Calculated properties

La2Pd3IrSi4 [#99] by PET-MAD-S 1.6 (machine-learned potential) => ΔEf -1.0 eV atom⁻¹